Computed values

At the r2SCAN meta-GGA level, Ni_C in orthorhombic Si2CN4 in Aea2 (remark: this charge state isn't settled) shows a distance from the Ni atom to its nearest neighbour, N (charge +1) of 1.67 Å, a displacement of the Ni atom from the lattice site (charge +1) of 1.14 Å, a distance from the Ni atom to its nearest neighbour, N (charge 0) of 1.60 Å, a displacement of the Ni atom from the lattice site (charge 0) of 0.60 Å, a distance from the Ni atom to its nearest neighbour, N (charge -1) of 1.63 Å and a displacement of the Ni atom from the lattice site (charge -1) of 0.49 Å.